Crystal & Theory & Rigid work of separation [J m-2] & Interfacial spacing [angstrom] & Work function Φ of the contact [eV] & Vacuum-level shift ΔE_vac upon sheet adsorption [eV] \\
\hline
monolayer BiOCl/PdBi2 & r2SCAN+rVV10 & 0.276 & 3.39 & 3.81 & 0.545 \\
monolayer MoSe2 on Pt(110) & r2SCAN+rVV10 & 1.67 & 2.30 & 5.36 & -0.667 \\